Experimentally, NiNb2O6 (Pbcn) has a static permittivity of 21 (ceramic, at 6.5 GHz).
Q: What does r²SCAN+U, with HSE06's ε∞ give for NiNb2O6 (Pbcn)?
A: The εs is 23.0.

Task: estimate the r²SCAN+rVV10 result for BaBi2 (I4/mmm).
Answer: formation enthalpy -0.69 eV/atom

Task: estimate the r²SCAN result for Ba3TeO6 (I4/m).
Answer: theoretical energy band gap 4.26 eV

Task: estimate the HSE result for InI3 (C2/m).
Answer: theoretical minimum direct energy gap 2.58 eV

Q: What does r²SCAN's bands fitted to HSE06's (with spin-orbit coupling) give for NaTaSe2 (P63/mmc) (temperature: 300, bands: hse06, carriers: holes, doping: 19)?
A: The input bandgap (HSE06+SOC) is 0.82 eV.

Q: What does r²SCAN give for chalcopyrite CuBS2?
A: The crystallographic density Dx is 4.09 g cm⁻³, the energy relative to competing phases is -15 meV/atom and the cohesive energy (E_coh) is 4.43 eV/atom.

Q: What does r²SCAN give for a (102)-oriented ReRuOsB6 surface (Pmn21)?
A: The specific surface energy is 2.84 J/m^2.

Q: What does r²SCAN give for Cu2MgTiO4 (P2/m)?
A: The volume is 11.3 Å3/atom.